With DFT-HSE06, we obtain for the O_As defect in aluminum arsenide (AlAs) a nearest-neighbour distance d_NN of O (neighbour: Al), charge +1 of 1.94 angstrom, an off-centre displacement of the O atom at charge +1 of 0.56 angstrom, a nearest-neighbour distance d_NN of O (neighbour: Al), charge 0 of 1.92 angstrom, an off-centre displacement of the O atom at charge 0 of 0.63 angstrom, a nearest-neighbour distance d_NN of O (neighbour: Al), charge -1 of 1.85 angstrom and an off-centre displacement of the O atom at charge -1 of 0.83 angstrom.
Calculations on the O_i defect in In3AlAs4 (P-43m) (chemically ordered alloy) with DFT-HSE06 yield a nearest-neighbour distance d_NN of O (neighbour: Al), charge 0 of 1.70 angstrom.